First-principles data

wurtzite BP, (10-10) facet, 8.3 Å thick film; GGA-PBEsol; surface energy: 1.66 J m⁻²
Hg3S2Te [P3m1], (11-20) facet, 4.3 Å thick film; LDA; surface energy: 0.21 J m⁻²
Cu2RhZr3 [Cmmm], (100) facet, 9.1 Å thick film; GGA-PBEsol; surface energy: 1.74 J m⁻²
molybdomenite (PbSeO3), (001) facet, 19.2 Å thick film; PET-OMAD-S (machine-learned potential); surface energy: 0.16 J m⁻²
Nb2N3 [P-3m1], (10-10) surface, 7.8 Å film; LDA (remark: doubtful: it includes the strain energy of another functional's geometry); surface energy: 2.58 J m⁻²
Y2ScGaN4 [R3m], (11-20) surface, 4.9 Å film; GGA-PBE (remark: doubtful: it includes the strain energy of another functional's geometry); surface energy: 1.81 J m⁻²
Nb2TaCN2 [Immm], (010) facet, 8.8 Å thick film; GGA-PBE (remark: doubtful: it includes the strain energy of another functional's geometry); surface energy: 1.12 J m⁻²
NbTa2C3 [P-3m1], (10-10) facet, 5.4 Å thick film; SevenNet-0 (machine-learned potential); surface energy: 3.17 J m⁻²
Nb2Ta3 [C2/m], (001) facet, 10.3 Å thick film; LDA; surface energy: 2.75 J m⁻²
Pb4Pt [P4/nbm], (100) facet, 6.7 Å thick film; r²SCAN (remark: doubtful: it includes the strain energy of another functional's geometry); surface energy: 0.34 J m⁻²
Pb3SSe2 [P-3m1], (11-20) surface, 8.7 Å film; r²SCAN (remark: doubtful: it includes the strain energy of another functional's geometry); surface energy: 0.32 J m⁻²
In2TeS [Pmn21], (100) facet, 6.3 Å thick film; r2SCAN+rVV10 (remark: doubtful: it includes the strain energy of another functional's geometry); surface energy: 0.62 J m⁻²
ReMo2 [Fmmm], (100) facet, 7.8 Å thick film; GGA-PBEsol; surface energy: 3.55 J m⁻²
wurtzite ZnSe [P63mc], (11-20) surface, 6.1 Å film; PBEsol+D3(BJ) (remark: doubtful: it includes the strain energy of another functional's geometry); surface energy: 0.64 J m⁻²; vs measured: ZnSe (F-43m): surface energy 0.6 J/m² ((110) face, fracture energy, fracture experiments)
anti-CdCl2-type Cs2O, (11-20) facet, 8.3 Å thick film; SevenNet-l3i5 (machine-learned potential); surface energy: 0.20 J m⁻²
ZrSi2 [Fddd], (110) facet, 6.6 Å thick film; GGA-PBE; surface energy: 1.96 J m⁻²
Al2AsSb [R3m], (11-20) surface, 10.6 Å film; GGA-PBEsol (remark: doubtful: it includes the strain energy of another functional's geometry); surface energy: 0.68 J m⁻²
MoTi3Si2C6 [C2], (100) facet, 9.7 Å thick film; PET-OMAD-S (machine-learned potential); surface energy: 1.75 J m⁻²
hexagonal WSi2 [P6222], (0001) facet, 6.6 Å thick film; r²SCAN; surface energy: 2.10 J m⁻²
AlGaPSb [R3m], (11-20) facet, 6.2 Å thick film; GGA-PBEsol (remark: doubtful: it includes the strain energy of another functional's geometry); surface energy: 0.70 J m⁻²
TaSi3C4 [P3m1], (11-20) facet, 4.7 Å thick film; r²SCAN (remark: doubtful: it includes the strain energy of another functional's geometry); surface energy: 2.47 J m⁻²
NbWSi4 [I41/amd], (001) facet, 8.0 Å thick film; PET-MAD-S 1.6 (machine-learned potential); surface energy: 2.06 J m⁻²
ZB GaAs, (110) facet, 16.3 Å thick film; PET-MAD-S 1.6 (machine-learned potential); surface energy: 0.66 J m⁻²; vs measured: surface energy 0.86 J/m² (zinc-blende, (110) face)
PtPdGeSi [P21/m], (010) surface, 3.6 Å film; GGA-PBEsol; surface energy: 1.21 J m⁻²